Ge segregated at the SiO2/Si(001) interface on the Si site, roughened interface model, 1.69 × 10¹⁴ atoms per square centimeter
functional: HSE
remark: an idealized interface; this method failed its lab check
ΔE_seg (bulk Si → interface): -0.08 eV
upward shift of the SiO2 band edges relative to silicon caused by the dopant: -0.01 eV

TiN(001) contact to Si(001) with antimony substituted for silicon at the interface, 1.35 × 10¹⁴ atoms per square centimeter
functional: r²SCAN
remark: a nearly equal site gives another shift; the reference site may not be converged; a lone dopant may differ; an idealized interface; this method failed its lab check
ΔE_seg (bulk Si → interface): -1.27 eV

P replacing As at the interface between In0.25Ga0.75As and the GaAs(001) substrate, 0.78 × 10¹⁴ atoms per square centimeter
functional: r²SCAN
energy of segregation to the interface from within GaAs: -0.01 eV
energy of segregation to the interface from within In0.25Ga0.75As: 0.00 eV
shift in band alignment of In0.25Ga0.75As with respect to GaAs: 0.00 eV

As-doped MoSi2(001)/Si(110) interface (As on Si site), 1.59 × 10¹⁴ atoms per square centimeter
functional: r²SCAN
remark: a nearly equal site gives another shift; the contact is strongly strained; the reference site may not be converged; an idealized interface; this method failed its lab check
ΔE_seg (bulk Si → interface): -0.70 eV
energy of segregation to the interface from within MoSi2: -0.97 eV
partitioning energy (bulk MoSi2 minus bulk Si): 0.27 eV

In_Si at the C49-TiSi2(131)/Si(111) interface, 1.3 × 10¹⁴ atoms per square centimeter
functional: HSE
remark: a nearly equal site gives another shift; an idealized interface; the same calculation in r2SCAN failed its lab check
ΔE_seg (bulk Si → interface): -1.43 eV
difference in dopant formation energy, interface minus bulk C49-TiSi2: -1.15 eV
transfer energy of the impurity from bulk Si to bulk C49-TiSi2: -0.28 eV
electron Schottky barrier height shift, doped minus undoped: -0.32 eV

carbon impurity on the Si site at an abrupt Si(110)/SiO2 interface, 0.8 × 10¹⁴ atoms per square centimeter
functional: r²SCAN
remark: an idealized interface; this method failed its lab check
ΔE_seg (bulk Si → interface): -0.26 eV
upward shift of the SiO2 band edges relative to silicon caused by the dopant: 0.02 eV

La in place of Ni at the interface of NiSi0.5Ge0.5(010) on Si0.5Ge0.5(001), 1.62×10¹⁴ per cm²
functional: HSE
remark: another sort of site lies lower; a nearly equal site gives another shift; an idealized interface; the same calculation in r2SCAN failed its lab check
energy of segregation to the interface from within NiSi0.5Ge0.5: -2.24 eV
electron Schottky barrier height shift, doped minus undoped: 0.01 eV

Se-doped WSi2(110)/Si(001) interface (Se on Si site), 1.12 × 10¹⁴ atoms per square centimeter
functional: HSE
remark: the reference site may not be converged; an idealized interface; the same calculation in r2SCAN failed its lab check
ΔE_seg (bulk Si → interface): -2.02 eV
energy of segregation to the interface from within WSi2: -2.80 eV
partitioning energy (bulk WSi2 minus bulk Si): 0.77 eV

Bi replacing As at the interface between In0.25Ga0.75As and the GaAs(001) substrate, 1.56 × 10¹⁴ atoms per square centimeter
functional: HSE
energy of segregation to the interface from within GaAs: -0.01 eV
energy of segregation to the interface from within In0.25Ga0.75As: -0.02 eV
dopant energy in bulk In0.25Ga0.75As relative to bulk GaAs: 0.02 eV
shift in band alignment of In0.25Ga0.75As with respect to GaAs: 0.00 eV

F as an interstitial at the interface of GeO2 on Ge(001), 1.55×10¹⁴ per cm²
functional: HSE
remark: a nearly equal site gives another shift; a lone dopant may differ; an idealized interface; this method failed its lab check
ΔE_seg (bulk Ge → interface): -0.96 eV

magnesium incorporated on aluminum, gallium or indium sites at the interface between In0.5Al0.5P and the In0.5Ga0.5P(001) substrate, 1.55 × 10¹⁴ atoms per square centimeter
functional: HSE
energy of segregation to the interface from within In0.5Ga0.5P: 0.03 eV
energy of segregation to the interface from within In0.5Al0.5P: -0.11 eV
dopant energy in bulk In0.5Al0.5P relative to bulk In0.5Ga0.5P: 0.14 eV

Se in place of Si at the interface of TiSi(111) on Si(001), 0.56×10¹⁴ per cm²
functional: r²SCAN
remark: an idealized interface; this method failed its lab check
ΔE_seg (bulk Si → interface): -2.63 eV
energy of segregation to the interface from within TiSi: -1.96 eV
electron Schottky barrier height shift, doped minus undoped: 0.05 eV

Ga impurity at the In site of the TiN(001)/InP(001) heterointerface, 1.43 × 10¹⁴ atoms per square centimeter
functional: HSE
remark: an idealized interface; the same calculation in r2SCAN failed its lab check on Si and Ge
energy of segregation to the interface from within InP: -0.20 eV

Sb segregated at the SiO2/Si(001) interface on the Si site, roughened interface model, 1.69 × 10¹⁴ atoms per square centimeter
functional: HSE
remark: an idealized interface; this method failed its lab check
ΔE_seg (bulk Si → interface): -0.05 eV

NiSi0.5Ge0.5(010) contact on Si0.5Ge0.5(001) with Ga at the Ge or Si site of the interface, 1.62 × 10¹⁴ atoms per square centimeter
functional: r²SCAN
remark: an idealized interface; this method failed its lab check
energy of segregation to the interface from within Si0.5Ge0.5: -0.85 eV
energy of segregation to the interface from within NiSi0.5Ge0.5: -0.02 eV
dopant energy in bulk NiSi0.5Ge0.5 relative to bulk Si0.5Ge0.5: -0.84 eV

oxygen interstitial at the NiSi(010)/Si(001) interface, 1.69 × 10¹⁴ atoms per square centimeter
functional: HSE
remark: another sort of site lies lower; an idealized interface; the same calculation in r2SCAN failed its lab check
ΔE_seg (bulk Si → interface): -0.39 eV
energy of segregation to the interface from within NiSi: -3.12 eV
partitioning energy (bulk NiSi minus bulk Si): 2.73 eV
electron Schottky barrier height shift, doped minus undoped: -0.03 eV

interstitial F at the SiO2/Si(001) interface, rough model, 1.69 × 10¹⁴ atoms per square centimeter
functional: HSE
remark: another sort of site lies lower; a lone dopant may differ; an idealized interface; this method failed its lab check
ΔE_seg (bulk Si → interface): -1.74 eV
upward shift of the SiO2 band edges relative to silicon caused by the dopant: -0.25 eV

substitutional Ge on the Ga/In site at the TiN(001)/In0.5Ga0.5As(001) interface, 0.72 × 10¹⁴ atoms per square centimeter
functional: r²SCAN
remark: an idealized interface; this method failed its lab check on Si and Ge
energy of segregation to the interface from within In0.5Ga0.5As: -0.36 eV

NiSi0.5Ge0.5(10-1)//Si0.5Ge0.5(111) interface, Hf on Ni site, 0.94 × 10¹⁴ atoms per square centimeter
functional: r²SCAN
remark: another sort of site lies lower; an idealized interface; this method failed its lab check
energy of segregation to the interface from within NiSi0.5Ge0.5: -1.82 eV
electron Schottky barrier height shift, doped minus undoped: 0.09 eV

Se_Ge or Se_Si at the interface between Si and the Si0.75Ge0.25(001) substrate, 1.66 × 10¹⁴ atoms per square centimeter
functional: r²SCAN
remark: the alloy is an ordered stand-in
energy of segregation to the interface from within Si0.75Ge0.25: 0.00 eV
ΔE_seg (bulk Si → interface): -0.04 eV
energy of transfer from bulk Si0.75Ge0.25 to bulk silicon: 0.04 eV

Sc dopant on the interfacial Ni site of the NiSi(001)/Si(001) contact, 0.56 × 10¹⁴ atoms per square centimeter
functional: r²SCAN
remark: another sort of site lies lower; a nearly equal site gives another shift; the contact is strongly strained; an idealized interface; this method failed its lab check
energy of segregation to the interface from within NiSi: -2.30 eV

Se-doped NiGe(010)/Ge(001) interface (Se on Ge site), 1.55 × 10¹⁴ atoms per square centimeter
functional: r²SCAN
remark: the reference site may not be converged; an idealized interface; this method failed its lab check
ΔE_seg (bulk Ge → interface): -1.50 eV
energy of segregation to the interface from within NiGe: -0.62 eV
partitioning energy (bulk NiGe minus bulk Ge): -0.88 eV

CoSi2(110) contact to Si(110) with gallium substituted for silicon at the interface, 1.59 × 10¹⁴ atoms per square centimeter
functional: HSE
remark: the contact is strongly strained; the reference site may not be converged; an idealized interface; the same calculation in r2SCAN failed its lab check
ΔE_seg (bulk Si → interface): -0.88 eV
energy of segregation to the interface from within CoSi2: -0.62 eV
partitioning energy (bulk CoSi2 minus bulk Si): -0.26 eV

O_i at the C49-TiSi2(021)/Si(110) interface, 1.19 × 10¹⁴ atoms per square centimeter
functional: HSE
remark: another sort of site lies lower; the contact is strongly strained; an idealized interface; the same calculation in r2SCAN failed its lab check
ΔE_seg (bulk Si → interface): -1.53 eV
difference in dopant formation energy, interface minus bulk C49-TiSi2: -3.41 eV
transfer energy of the impurity from bulk Si to bulk C49-TiSi2: 1.88 eV

S impurity on the Si site at the interface between C54-phase TiSi2(010) and Si(001), 1.35 × 10¹⁴ atoms per square centimeter
functional: r²SCAN
remark: the contact is strongly strained; an idealized interface; this method failed its lab check
ΔE_seg (bulk Si → interface): -2.59 eV
segregation energy referenced to the C54-TiSi2 interior (negative favours the interface): -0.79 eV
dopant transfer energy from bulk Si to bulk C54-TiSi2: -1.80 eV

boron incorporated on aluminum, gallium or indium sites at the interface between In0.5Al0.5As and the In0.5Ga0.5As(001) substrate, 0.72 × 10¹⁴ atoms per square centimeter
functional: r²SCAN
energy of segregation to the interface from within In0.5Ga0.5As: 0.00 eV
energy of segregation to the interface from within In0.5Al0.5As: -0.09 eV
shift in band alignment of In0.5Al0.5As with respect to In0.5Ga0.5As: 0.00 eV

Ti5Si3(0001) contact on Si0.5Ge0.5(111) with B at the Ge or Si site of the interface, 0.63 × 10¹⁴ atoms per square centimeter
functional: r²SCAN
remark: another sort of site lies lower; the contact is strongly strained; the reference site may not be converged; an idealized interface; this method failed its lab check
energy of segregation to the interface from within Si0.5Ge0.5: -1.21 eV
energy of segregation to the interface from within Ti5Si3: -2.26 eV

Mo_Ti at the TiSi(101)/Si(001) interface, 1.69 × 10¹⁴ atoms per square centimeter
functional: HSE
remark: an idealized interface; the same calculation in r2SCAN failed its lab check
energy of segregation to the interface from within TiSi: -0.17 eV
electron Schottky barrier height shift, doped minus undoped: -0.08 eV

Zr substituting for Ga at the Pt(110)/β-Ga2O3(100) interface, 1.89 × 10¹⁴ atoms per square centimeter
functional: r²SCAN
remark: the reference site may not be converged; a lone dopant may differ; an idealized interface; this method failed its lab check on Si and Ge
ΔE_seg (bulk β-Ga2O3 → interface): -1.64 eV

Al in place of Si at the interface of β-Si3N4 on Si(111), 1.95×10¹⁴ per cm²
functional: r²SCAN
remark: an idealized interface; this method failed its lab check
ΔE_seg (bulk Si → interface): -1.09 eV

nitrogen substituted for germanium or silicon at the interface between SiO2 and the Si0.5Ge0.5(001) substrate, 1.62 × 10¹⁴ atoms per square centimeter
functional: r²SCAN
remark: another sort of site lies lower; a lone dopant may differ; an idealized interface; this method failed its lab check
energy of segregation to the interface from within Si0.5Ge0.5: -1.53 eV
electron potential energy step due to the dopant, SiO2 side minus Si0.5Ge0.5 side: -0.07 eV

S-doped PtSi(110)/Si(111) interface (S on Si site), 1.3 × 10¹⁴ atoms per square centimeter
functional: HSE
remark: another sort of site lies lower; an idealized interface; the same calculation in r2SCAN failed its lab check
ΔE_seg (bulk Si → interface): -2.22 eV
energy of segregation to the interface from within PtSi: -2.70 eV
partitioning energy (bulk PtSi minus bulk Si): 0.48 eV
electron Schottky barrier height shift, doped minus undoped: -0.08 eV